Within HSE06, CdPb$_{4}$Se$_{2}$STe$_{2}$ (Cm) is found to have an energy of mixing from Pb4CdSe3Te2 and Pb4CdS3Te2 in the R-3m structure of 1.013 meV/atom.

The (010) surface of NbCoP (Pnma) (5.4 Å film) was studied in HSE06, where its density of states within about 0.2 eV of the Fermi level equals 0.448 states/eV per atom.

Within LDA, the (100) surface of TiB (Cmcm) (9.8 Å film) is found to have a density of states within about 0.2 eV of the Fermi level of 0.574 states/eV per atom.

Within r2SCAN, the (11-20) surface of MgBiO3 (R-3) (8.4 Å film) is found to have an electron affinity of 4.92 eV.

Within r2SCAN+D3(BJ), TiZr$_{2}$GeO$_{8}$ (010) (Cmmm) (10.0 Å slab) is found to have a computed band gap of 1.25 eV.

Si replacing O (next to 4 Gd) in pyrochlore gadolinium stannate (1/28 substitution) was studied in SCAN+rVV10, where its net spin moment of the cell equals 58 μB and its largest spin moment on one atom equals 6.899 μB.

Within HSE12s, orthorhombic strontium stannate (001) (Pnma) (5.7 Å slab) is found to have an electron affinity of 2.46 eV.

Within optPBE-vdW, a neutral N interstitial in Y4PdGa12 (Im-3m) (34-atom cell) is found to have a density of states within about 0.4 eV of the Fermi level of 0.288 states/eV per atom.

Within r2SCAN, a neutral N interstitial in Ag14GaGe (Amm2) (32-atom cell) is found to have a largest shift of a host atom of 0.256 Å.

Cd substituting for Li (site 1 of 3) in Li5ReO6 (C2/m) (1 in 20) was studied in HSE06, where its computed widest gap near the Fermi level equals 2.376 eV, its computed gap between filled and empty levels equals 0.167 eV, its net spin moment of the cell equals 1 μB and its largest spin moment on one atom equals 0.265 μB.

Ti replacing Sb in a sheet of SbBO$_{3}$ (1/6 substitution) was studied in BEEF-vdW (remark: doubtful: it includes the strain energy of another functional's geometry), where its substitution energy equals -2.75 eV.

P replacing Sn (site 5 of 5) in Sn$_{5}$Ge$_{3}$Si$_{4}$ (Pm) (1/10 substitution) was studied in PBEsol, where its substitution energy equals 0.08 eV.

Within HSE06, a neutral Pd vacancy (site 2 of 4) in Pd$_{9}$ZrHf$_{2}$ (P4/mmm) (24-atom supercell, elemental reference states) (remark: doubtful: it includes the strain energy of another functional's geometry) is found to have a defect formation energy of 2.67 eV.

V$_{4}$MgCaO$_{10}$ (Amm2) was studied in Hartree-Fock, where its net moment equals 0.25 μB per atom.

A neutral Al-on-Cu antisite in Al$_{2}$Cu$_{3}$Y (P6/mmm) (54-atom supercell, elemental reference states) was studied in PET-OMat-S (machine-learned potential), where its defect formation energy equals -0.18 eV.

Within MACE-MPA-0 (machine-learned potential), Pt replacing Rh (site 1 of 3) in Rh$_{5}$La$_{2}$B$_{4}$ (Fmmm) (1/15 substitution) is found to have a substitution energy of 0.16 eV.

An isolated sheet of ordered MoSe$_{0.5}$Te$_{1.5}$ (Pm) (2 ML) was studied in HSE06+D3(BJ), where its density of states within about 0.2 eV of the Fermi level equals 0.137 states/eV per atom.

Zn$_{2}$AuMg (I4/mmm) was studied in PBEsol, where its elastic Debye temperature equals 259.1 K.

Within BLYP, Ge substituting for In in Sc3InO2 (Pmmn) (1 in 4) (remark: doubtful: it includes the strain energy of another functional's geometry) is found to have a substitution energy of -0.25 eV.

Vanadium replacing Nb in RuMoNbC (P$\bar{6}$m2) (1/8 substitution) was studied in r2SCAN, where its lattice constant a equals 3.011 Å, its lattice constant c equals 13.41 Å, its mean distance from the doped site to its 3 nearest neighbours equals 2.018 Å and its change in volume per atom equals -1.107 %.

Sb replacing Bi (11-fold site) in a sheet of BiCu (1/16 substitution) was studied in PBEsol (remark: doubtful), where its density of states within about 0.4 eV of the Fermi level equals 0.341 states/eV per atom.

Within HSE06, a (001)-oriented film of Al$_{5}$Se$_{8}$ (ca. 10 Å thick, outermost selenium exchanged for sulfur) is found to have a computed band gap of 0.00 eV.

Within PBEsol, Al$_{4}$CrHf (001) (Pmma) (13.1 Å slab) is found to have a density of states within about 0.2 eV of the Fermi level of 0.642 states/eV per atom, a spin polarisation near the Fermi level of 3.48 % and a largest spin moment on one atom of 1.938 μB.

Within LAK, an isolated sheet of Re$_{2}$SSe$_{2}$Te (P$\bar{1}$) (2 ML) is found to have an ionization potential of 5.16 eV.